Compound & Symmetry & experiment & Functional & Cell parameter a [Å] & Cell length b [Å] & Length of lattice vector c [Å] & Crystallographic density Dx [g cm⁻³] & Average nearest-neighbour interatomic distance [Å] & d_min(O–first shell) [Å] \\
\hline
SiO₂ & Ima2, no. 46 & SiO2 (amorphous, fused quartz fiber): density 2.2 g/cm³ & PBEsol & 9.878 & 8.571 & 5.123 & 1.840 & 1.615 & 1.609 \\